amorphous SiO2 film surface with an areal OH density of 4.1/nm², reaction O-[C5H13O2Si]* + HfCl4 → O-HfCl3* + [C5H13O2Si]Cl at a full inhibitor layer of trimethoxy(propyl)silane (bound by Si(nPr)(OMe)3 + H* → SiC5H13O2* + CH4O; 2.8 per nm²), supercell area of 1.45 nm² by r²SCAN+rVV10 (remark: one patch of a glass that a learned potential made; the slab has a lower form) => Bader charge of the reacting O atom at the transition state -1.56 e, Bader charge of the reacting Si atom at the transition state 3.14 e, Bader charge of the reacting Hf atom at the transition state 2.55 e, Bader charge of the reacting Cl atom at the transition state -0.69 e